DFT results

With ωB97X-D3(BJ), we obtain for the transition state of the gas-phase reaction Hf(CH3O)3Cp + Si(OH)(NH2)3 → Hf(OSi(NH2)3)(CH3O)3 + CpH (singlet path; second reactant: a molecular model of a silanol on nitride; surface modeled: silicon nitride) (remark: another of the model's groups binds in the highest saddle, which may lie too low) a d(Hf–C) of the breaking bond of 2.70 Å, an order of the breaking hafnium-carbon bond from Mayer analysis of 0.50, a d(H–O) of the breaking bond of 1.27 Å, an order of the breaking hydrogen-oxygen bond from Mayer analysis of 0.35, a bond-forming Hf···O distance of 2.17 Å and a Mayer bond order between the bond-forming Hf and O atoms of 0.56.